Calculated properties

* YCuO2 (R-3m), temperature: 300: Boltzmann equation in PET-MAD, on a structure that the potential relaxed and DFT didn't mean lattice thermal conductivity κ$_{L}$ at room temperature (BTE, machine learning potential) 21.30 W/(m·K), largest eigenvalue of the κ$_{l}$ tensor at room temperature (MLIP + BTE) 24.75 W/(m·K), κ$_{L}$ along the lowest-κ direction at room temperature (MLIP, BTE) 19.57 W/(m·K), κ$_{L}$,max/κ$_{L}$,min at room temperature (MLIP, BTE) 1.26, κ$_{L}$,avg (300 K, isotopically pure, BTE, MLIP) 21.51 W/(m·K), mean ratio of phonon linewidth to phonon frequency at room temperature from the Boltzmann equation with MLIP force constants 1.68 %
* B3 zinc monoxide, temperature: 300: Boltzmann equation in PET-MAD, on a structure that the potential relaxed and DFT didn't mean lattice thermal conductivity κ$_{L}$ at room temperature (BTE, machine learning potential) 64.95 W/(m·K), largest eigenvalue of the κ$_{l}$ tensor at room temperature (MLIP + BTE) 64.95 W/(m·K), κ$_{L}$ along the lowest-κ direction at room temperature (MLIP, BTE) 64.95 W/(m·K), κ$_{L}$,max/κ$_{L}$,min at room temperature (MLIP, BTE) 1.00, κ$_{L}$,avg (300 K, isotopically pure, BTE, MLIP) 73.20 W/(m·K), mean ratio of phonon linewidth to phonon frequency at room temperature from the Boltzmann equation with MLIP force constants 0.63 %; vs expt.: ZnO (wurtzite, P63mc): thermal conductivity = 54 W/(m K) (approximate value)
* BiMnHfO$_{5}$ (Pbam, orthorhombic), temperature: 300: Boltzmann equation in PET-OMat, on a structure that the potential relaxed and DFT didn't mean lattice thermal conductivity κ$_{L}$ at room temperature (BTE, machine learning potential) 1.27 W/(m·K), largest eigenvalue of the κ$_{l}$ tensor at room temperature (MLIP + BTE) 1.36 W/(m·K), κ$_{L}$ along the lowest-κ direction at room temperature (MLIP, BTE) 1.10 W/(m·K), κ$_{L}$,max/κ$_{L}$,min at room temperature (MLIP, BTE) 1.23, κ$_{L}$,avg (300 K, isotopically pure, BTE, MLIP) 1.27 W/(m·K), mean ratio of phonon linewidth to phonon frequency at room temperature from the Boltzmann equation with MLIP force constants 6.84 %
* BaSr$_{2}$Ta$_{2}$Si$_{2}$N$_{8}$ (Pca2$_{1}$, orthorhombic), temperature: 300: Boltzmann equation in PET-MAD, on a structure that the potential relaxed and DFT didn't mean lattice thermal conductivity κ$_{L}$ at room temperature (BTE, machine learning potential) 1.11 W/(m·K), largest eigenvalue of the κ$_{l}$ tensor at room temperature (MLIP + BTE) 1.32 W/(m·K), κ$_{L}$ along the lowest-κ direction at room temperature (MLIP, BTE) 1.00 W/(m·K), κ$_{L}$,max/κ$_{L}$,min at room temperature (MLIP, BTE) 1.32, κ$_{L}$,avg (300 K, isotopically pure, BTE, MLIP) 1.11 W/(m·K), mean ratio of phonon linewidth to phonon frequency at room temperature from the Boltzmann equation with MLIP force constants 3.22 %
* MgCdSb$_{2}$ (P2$_{1}$2$_{1}$2$_{1}$, orthorhombic), temperature: 300: Boltzmann equation in PET-MAD, on a structure that the potential relaxed and DFT didn't mean lattice thermal conductivity κ$_{L}$ at room temperature (BTE, machine learning potential) 1.53 W/(m·K), largest eigenvalue of the κ$_{l}$ tensor at room temperature (MLIP + BTE) 1.65 W/(m·K), κ$_{L}$ along the lowest-κ direction at room temperature (MLIP, BTE) 1.42 W/(m·K), κ$_{L}$,max/κ$_{L}$,min at room temperature (MLIP, BTE) 1.16, κ$_{L}$,avg (300 K, isotopically pure, BTE, MLIP) 1.53 W/(m·K), mean ratio of phonon linewidth to phonon frequency at room temperature from the Boltzmann equation with MLIP force constants 3.00 %
* CuAlO2 (R-3m), temperature: 300: Boltzmann equation in PET-MAD, on a structure that the potential relaxed and DFT didn't mean lattice thermal conductivity κ$_{L}$ at room temperature (BTE, machine learning potential) 59.76 W/(m·K), largest eigenvalue of the κ$_{l}$ tensor at room temperature (MLIP + BTE) 77.26 W/(m·K), κ$_{L}$ along the lowest-κ direction at room temperature (MLIP, BTE) 51.00 W/(m·K), κ$_{L}$,max/κ$_{L}$,min at room temperature (MLIP, BTE) 1.51, κ$_{L}$,avg (300 K, isotopically pure, BTE, MLIP) 60.82 W/(m·K), mean ratio of phonon linewidth to phonon frequency at room temperature from the Boltzmann equation with MLIP force constants 1.18 %; vs expt.: thermal conductivity = 3.5 W/(m K) (delafossite, 298 K, bulk material)
* K$_{2}$LiNi$_{3}$O$_{6}$ (P$\bar{1}$, triclinic), temperature: 300: Boltzmann equation in PET-OMat, on a structure that the potential relaxed and DFT didn't mean lattice thermal conductivity κ$_{L}$ at room temperature (BTE, machine learning potential) 2.77 W/(m·K), κ$_{L}$,avg (300 K, isotopically pure, BTE, MLIP) 2.81 W/(m·K), mean ratio of phonon linewidth to phonon frequency at room temperature from the Boltzmann equation with MLIP force constants 2.80 %, ratio of coherences' conductivity κ$_{C}$ to total lattice thermal conductivity at room temperature (Boltzmann equation, machine-learned force field) 21.00 %, four-phonon scattering rate normalized to the total rate for heat-carrying phonons at room temperature (BTE with MLP force constants) 10.0 %, cutoff MFP giving half of the total lattice thermal conductivity at room temperature by the BTE with a machine-learned force field 6.8 nm
* CaMg$_{3}$Te$_{4}$ (P$\bar{4}$3m, cubic), temperature: 300: Boltzmann equation in PET-MAD, on a structure that the potential relaxed and DFT didn't mean lattice thermal conductivity κ$_{L}$ at room temperature (BTE, machine learning potential) 5.54 W/(m·K), largest eigenvalue of the κ$_{l}$ tensor at room temperature (MLIP + BTE) 5.54 W/(m·K), κ$_{L}$ along the lowest-κ direction at room temperature (MLIP, BTE) 5.54 W/(m·K), κ$_{L}$,max/κ$_{L}$,min at room temperature (MLIP, BTE) 1.00, κ$_{L}$,avg (300 K, isotopically pure, BTE, MLIP) 5.68 W/(m·K), mean ratio of phonon linewidth to phonon frequency at room temperature from the Boltzmann equation with MLIP force constants 1.14 %